Computed values

- Si-site vacancy in the interface region of Al₂O₃ on a 4H-SiC(0001) substrate, 5.9 Å into the 4H-SiC from interface 1, the Si face, (0001), of 4H-SiC against Al2O3, at a site bonded to 4 C, Fermi level at the VBM of 4H-SiC, against Si: HSE06 (remark: one site in one model; not checked against measurements) formation energy (charge -1) 9.53 eV, formation energy (charge -2) 11.94 eV, formation energy (charge -3) 14.65 eV, formation energy (charge -4) 17.82 eV
- near-interface V_In in a pseudomorphic In₀.₅Ga₀.₅As/InP(001) heterostructure, 2.2 Å into the In0.5Ga0.5As from interface 1, at a site bonded to 4 As, Fermi level at the VBM of In0.5Ga0.5As, against tetragonal In: HISS (remark: one site in one model; a hybrid's energy for a metal is a doubtful reference; not checked against measurements) formation energy (charge -2) 5.24 eV
- near-interface oxygen interstitial in a-HfO₂/ML-MoS₂, 3.7 Å into the amorphous HfO2 from interface 2, bonded to 1 Hf + 1 O at charge +1, bonded to 3 Hf at charge -2, Fermi level at the VBM of monolayer MoS2, against O2 molecules: r²SCAN+rVV10 (remark: one site in one model; the defect moves or rebonds away from this site; not checked against measurements) formation energy (charge 0) 0.48 eV
- amorphous InGaZnO₄ containing an F_i defect, site where it relaxes to a fluoride ion in the -1 charge state, F coordinated to Ga (1.94 Å) and Zn (2.00 Å), Fermi level at the CBM, relative to ½F₂: HSE06 (relaxed in HSE06) (remark: a learned potential made the glass; not checked against measurements; one site in one model; includes a lasting rearrangement of the glass) formation energy (charge -1) -3.20 eV
- Hf(HI)NI₃(ads) on HfN(100) with Hf/N termination: optB88-vdW//rev-vdW-DF2 (remark: the same calculation in rev-vdW-DF2 missed its lab check) formation energy (against Hf(s), HI(g), NH3(g) and H2(g)) -9.32 eV
- gallium substituting for hafnium near the interface of amorphous HfO₂ on amorphous InGa₃Zn₂O₈, 2.6 Å into the amorphous HfO2 from interface 2, at a site bonded to 6 O, Fermi level at the VBM of amorphous InGa3Zn2O8, against α-Ga and hcp Hf: HISS (remark: one site in one model; a hybrid's energy for a metal is a doubtful reference; not checked against measurements) formation energy (charge -1) 8.45 eV
- CH₂CH₂OH on CO-precovered Ru(0001) (9.8 CO/nm²), surface cell area 1.02 nm²: r²SCAN+rVV10//rev-vdW-DF2 (remark: the same calculation in rev-vdW-DF2 missed its lab check on clean surfaces) formation energy (against CH4(g), H2O(g) and H2(g)) 1.08 eV, change in adsorption energy from the clean surface (positive if weaker) -0.09 eV
- SiH3SiHSiH3 adsorbed on Si-terminated NbSi2(10-12) precovered with 3.9 N(CH3)2 per nm², 1.53 nm² cell: rev-vdW-DF2 (remark: this method missed its lab check on clean surfaces; the surface itself rearranges; the layer rearranges into a higher form than its reference, and a lower one may exist; an adsorbed state may be short-lived) formation energy (against SiH4(g) and H2(g)) -0.94 eV, change in adsorption energy from the clean surface (positive if weaker) 0.71 eV
- AlH(CH3) adsorbed on Al/Ir-terminated IrAl(110) precovered with 7.8 Cl per nm², 1.02 nm² cell: optB88-vdW//rev-vdW-DF2 (remark: the same calculation in rev-vdW-DF2 missed its lab check on clean surfaces; the layer rearranges into a higher form than its reference, and a lower one may exist) formation energy (against Al(s) and CH4(g)) -1.64 eV
- V_N defect in the interface region of Al₂SiO₅ on GaN(0001), 0.8 Å into the GaN from interface 2, the N face, (000-1), of GaN against Al2SiO5, at a site bonded to 3 Ga + 1 Si, Fermi level at the VBM of GaN, against N2 molecules: r2SCAN (remark: one site in one model; includes a wider rearrangement of the stack; not checked against measurements) formation energy (charge +3) 0.28 eV, formation energy (charge +2) 0.47 eV, formation energy (charge +1) 0.63 eV, formation energy (charge 0) 3.43 eV
- SiH₃ on the Si-terminated RhSi(011) surface (MnP type, axes b < a < c) with a precoverage of 12.6 Si per nm², surface cell area 1.58 nm²: r²SCAN+rVV10//rev-vdW-DF2 (remark: the same calculation in rev-vdW-DF2 missed its lab check on clean surfaces; the search may have missed a lower arrangement of the layer) formation energy (against SiH4(g) and H2(g)) -0.74 eV
- Zn on Hf's site near the interface of amorphous HfO2 on amorphous InGaZn4O7, 1.9 Å into the amorphous HfO2 from interface 2, at a site bonded to 8 O, Fermi level at the VBM of amorphous InGaZn4O7, against hcp Zn and hcp Hf: HISS (remark: one site in one model; not converged with the cell's size; a hybrid's energy for a metal is a doubtful reference; not checked against measurements) formation energy (charge 0) 9.01 eV
- CHOH on Rh(211) with 1.7 preadsorbed MeCp ligands per nm², surface cell area 1.78 nm²: rev-vdW-DF2 (remark: this method missed its lab check on clean surfaces; the layer has a lower arrangement that the search missed) formation energy (against CH4(g), H2O(g) and H2(g)) 0.65 eV
- Ru(OH)(ads) on RuAl(110) with Al/Ru termination: RPBE//rev-vdW-DF2 (remark: the same calculation in rev-vdW-DF2 missed its lab check) formation energy (against Ru(s), H2O(g) and H2(g)) 0.78 eV
- COOH adsorbed on the Mo(110) surface precovered with 5.3 × 10^14 I atoms/cm², surface cell area 1.12 nm²: r²SCAN+rVV10//rev-vdW-DF2 (remark: the same calculation in rev-vdW-DF2 missed its lab check on clean surfaces) formation energy (against H2O(g), CH4(g) and H2(g)) 1.32 eV, change in adsorption energy from the clean surface (positive if weaker) 0.72 eV
- vacancy on the Si site near the interface of the Hf₀.₅Zr₀.₅O₂/SiO₂ layers on Si(001), interface 1, upper Si (001) face/SiO₂, 7.2 Å on the Si side, 4 Si coordination at the site, EF = EV of Si, vs. Si: HISS (remark: one site in one model; a nearby site is lower; a lower state of another sort isn't counted; not checked against measurements) formation energy (charge +2) 4.24 eV, formation energy (charge +1) 4.22 eV, formation energy (charge 0) 4.78 eV